HSE predicts that the RbAlSbH (11-20) surface (R3m) (film 4.4 angstroms in thickness) has an ionization potential of 4.05 eV.

HSE06+D3 gives a sheet of AgCoCl3 (Cmc21) (2 layers) (remark: not the ground state) an ionization potential of 7.57 eV.

rSCAN gives the FrRb4H5 (100) surface (Immm) (film 8.5 angstroms in thickness) an ionization potential of 3.29 eV.

vdW-DF-cx gives a (010)-oriented film of Li2PbO3 (t ≈ 14 Å, outermost Pb atoms replaced with Sn) an ionization potential of 5.78 eV.

GGA-PBEsol predicts that the Sr2Sb2Te (100) surface (I4/mmm) (film 8.6 angstroms in thickness) has an ionization potential of 4.52 eV.

HISS predicts that an ultrathin sheet of InBiS has an ionization potential of 5.32 eV.

r2SCAN+D3(BJ)-ATM predicts that an ultrathin sheet of In2Sb4Se4Te5 (Cm) (1-layer) has an ionization potential of 5.32 eV.

LAK predicts that the SnO2 (001) surface (Fd-3m) (film 11.2 angstroms in thickness) has an ionization potential of 6.53 eV. In the lab, SnO2 (P42/mnm) shows an ionisation energy of 8.6 eV.

SCAN+rVV10 gives the CaAuBiSe3 (010) surface (P21/m) (film 8.1 angstroms in thickness) an ionization potential of 5.20 eV.

GGA-PBEsol gives the LiBaAlF6 (11-20) surface (P312) (film 7.7 angstroms in thickness) an ionization potential of 7.77 eV.

r2SCAN+D3(BJ) gives an ultrathin sheet of Ag2HfCl6 (P-31m) (2 layers thick) an ionization potential of 7.08 eV.

GGA-PBEsol predicts that the ScCuOS (11-20) surface (R-3m) (film 3.6 angstroms in thickness) has an ionization potential of 4.96 eV.